{"formula": "reaction Ru(chd)(CO)3* → Ru(cyclo[CH2CHCHCHCHCH])(CO)3* + H* on Ru(0001) precovered with 7.5 CO per nm²", "case": "1.59 nm² cell, chd: 1,3-cyclohexadiene", "xc": "harmonic transition-state theory on RPBE//rev-vdW-DF2", "remark": "the barrier may be too high, as the path starts above the reactants' lowest state", "log10 kb (s⁻¹ per site, unit coverages) at 300 °C": 0.3, "log10 of the reactive sticking coefficient at 300 °C, neglecting site blocking by the layer": -29.6}
{"formula": "[Mn(C6H4O2)(H2O)4] in water", "case": "octahedral, sextet, ligand bound by 2 phenolic O; ligand, in any protonation state: catecholate", "xc": "B3LYP-D4/C-PCM with no outer waters", "O–H bond length of the H with the most positive partial charge [Å]": 0.970, "zero-point energy (ZPE) [kJ mol⁻¹]": 473.1, "co-ordination number of the manganese centre": 6}
{"formula": "bare monoclinic HfO2(-111)", "case": "ordered monolayer of the thiol C6H6S (R-SH → RS* + H*, R = phenyl, H* on a surface anion), 4.58 molecules per nm², 2 per cell", "xc": "rev-vdW-DF2", "remark": "this kind of calculation missed its lab check; such changes were mostly too negative; protons moved, so the layer isn't quite the equation's product", "ΔΦ (vacuum level shift, no band bending) [eV]": -1.15}
{"formula": "silanol-terminated SiO2(101) in the α-cristobalite structure, αOH = 4.9 OH/nm² (single silanols only)", "case": "reaction O-SiHCl2* + H2O + H2O → O-SiHCl(OH)* + HCl + H2O (co-reactant's ligand exchange; following O-H* + SiHCl3 → O-SiHCl2* + HCl; the grafted Si is bonded to one O of the surface), cell cross-section 1.63 nm² parallel to the surface", "xc": "rev-vdW-DF2//r²SCAN+rVV10", "remark": "not checked against measurements", "ΔE_coads, both molecules before reaction, negative means bound [eV]": -1.22, "reaction energy from separated reactants to separated products [eV]": -0.33, "reaction energy at the most stable site found, from separated reactants to separated products [eV]": -0.37, "energy of reaction from isolated reactants to adsorbed products, before any product desorbs [eV]": -1.15, "energy required to desorb both gaseous products [eV]": 0.82}
{"formula": "β-Si3N4(0001) surface with 6.0 NH2 and 6.0 NH groups per nm²", "case": "F atom (in ClF, which has no bond to the surface; bonded to Cl; accepting an H bond from N) of reacted ClF3 (split into ClF2 (with no bond to the surface) and F (on N)), adsorbate coverage of 0.67 per nm²", "xc": "r²SCAN ΔSCF on r²SCAN+rVV10 geometries", "remark": "not checked against measurements; other products may be lower; less sure, as electrons probably drifted into a level that the hole pulls down", "F 1s binding energy minus the mean 1s binding energy of the inequivalent F atoms bonded to Cl in gaseous ClF3 [eV]": -4.68, "final-state (screening) part of the F 1s shift (relative to F bonded to Cl in gaseous ClF3, the mean over its unlike such atoms) [eV]": -1.54}
{"formula": "TaSi2", "sg": "No. 180", "case": "gold diffusing by the vacancy mechanism, Ta-site substitutional–vacancy pair, vacancy also on the Ta site", "xc": "PBEsol on r²SCAN geometries", "remark": "not checked against measurements", "solute–vacancy binding energy (positive = attractive) [eV]": 0.20}
{"formula": "Nb–Lu pair (neutral atoms, isolated)", "case": "μ < 0 if Lu is δ−, lowest-energy electronic solution found", "xc": "scalar-relativistic r²SCAN", "dipole moment at a separation of 0.35 Å [D]": -2.49, "dipole moment at a separation of 0.4 Å [D]": 0.81, "dipole moment at a separation of 0.45 Å [D]": 3.51, "dipole moment at a separation of 0.5 Å [D]": 1.41, "dipole moment at a separation of 0.6 Å [D]": -0.19, "dipole moment at a separation of 0.7 Å [D]": -0.77}
{"formula": "Sn cluster with 4 atoms on H-covered Si(111), at one H per top Si atom", "case": "non-reacted adsorption configuration", "xc": "rev-vdW-DF2", "remark": "the same calculation in r2SCAN+rVV10 missed its lab check; rests on an intact structure that is metastable against reacting with the surface; the flat form isn't level", "energy of the heaped or upright form less the flat-lying form [eV]": 0.20}
{"formula": "amorphous In-Ga-Zn oxide (In:Ga:Zn = 10:1:1)", "case": "O atom (bonded to 3 In and 1 Zn; 2.78 Å from the defect) at an O vacancy (charge 0; the missing O was bonded to 2 In and 1 Ga; nearest metals In at 1.7 Å, In at 1.8 Å, Ga at 2.2 Å, In at 3.6 Å and Zn at 3.8 Å)", "xc": "r2SCAN", "remark": "not checked against measurements; a learned potential made the glass; it may ionize in a larger cell; with the core hole its sign may differ", "initial-state O 1s core-level shift (CLS) from the mean O binding energy in the defect-free film [eV]": 0.44, "initial-state chemical shift of the O 1s XPS binding energy from the same atom's defect-free value [eV]": 0.20}
{"formula": "Mg/Ta co-substituted rutile TiO2 (2 Mg and 4 Ta per 12 f.u., each replacing one Ti)", "case": "lowest arrangement found, stress-free, space group Cmmm, the ideal rutile cell's axes a ≤ b, single domain at 0 K and fixed strain", "xc": "r²SCAN+rVV10 with PBEsol's Born charges and ε∞", "remark": "this method missed its lab check; undoped rutile TiO2 comes out much too soft", "effective k value along b over ±1 MV/cm": 108, "change in polarization along b on applying 1 MV/cm [μC cm⁻²]": 9.48, "volumetric capacitive energy density at 1 MV cm⁻¹ along b [J/cm³]": 4.38}
{"formula": "amorphous mixed oxide of indium, gallium and zinc in the atomic proportions 2:2:1", "case": "Zn atom (bonded to 4 O; 3.22 Å from the defect) at interstitial H (charge -1; as a hydroxyl; nearest metals Ga at 2.3 Å, In at 2.5 Å, In at 2.7 Å, In at 2.9 Å and Zn at 3.2 Å)", "xc": "LAK on r²SCAN geometries", "remark": "such values missed their lab check; a learned potential made the glass; metals trap two of the electrons, and in HSE06 such forms are almost never as stable as charge +1", "C_Q(⁶⁷Zn) [MHz]": 25.6}
{"formula": "bare Mo(110) surface", "case": "surface Mo atom (bonded to 10 Mo, and to S of the adsorbate; level with the adsorbate-free surface's top heavy atom) beside reacted SF6 (split into S (on Mo) and 6 × F (on Mo)), adsorbate coverage of 0.89 per nm²", "xc": "r²SCAN ΔSCF on r²SCAN+rVV10 geometries", "remark": "its lab check passed, but had no case like this; other products may be lower", "Mo 3d5/2 binding energy (referenced to the Fermi level, calibrated to one measured line) [eV]": 227.81, "ΔBE(Mo 3d5/2) vs. the substrate peak [eV]": -0.09, "Mo 3d5/2 CLS in the initial-state approximation, relative to the substrate peak [eV]": -0.04, "relaxation contribution to the Mo 3d5/2 chemical shift with respect to the substrate peak [eV]": -0.05}